DFT results

Formula & Space group & Theory & Shear modulus [GPa] & Young's modulus [GPa] \\
\hline
Y$_{3}$Ga$_{5}$Si & P-62m & DFT (r2SCAN) & 66 & 158 \\
ZnN$_{2}$O$_{2}$F$_{4}$ & P2$_{1}$/c & r2SCAN+rVV10 & 15 & 39 \\
K7Ba5Cu7O12 & Amm2 & r2SCAN+U & 23 & 59 \\
CdMnIn$_{4}$O$_{8}$ & F-43m & r2SCAN+U & 51 & 137 \\
Cs$_{2}$HgSiTe$_{4}$ & Fddd & r2SCAN+rVV10 & 6 & 16 \\
Rb$_{4}$CaP & P-3m1 & DFT (r2SCAN) & 2 & 5 \\
Ca$_{3}$La$_{3}$In$_{2}$ & R-3m & DFT (r2SCAN) & 23 & 57 \\
RbNaMgSb & P4/nmm & DFT (r2SCAN) & 10 & 24 \\
TaVWRe & F-43m & DFT (r2SCAN) & 118 & 309 \\
MgCu$_{6}$Zn$_{5}$ & P3m1 & DFT (r2SCAN) & 38 & 101 \\
V$_{2}$MnOs & Fm-3m & DFT (r2SCAN) & 107 & 266 \\
Ti$_{2}$Ag$_{5}$B$_{2}$ & P-3m1 & DFT (r2SCAN) & 58 & 151 \\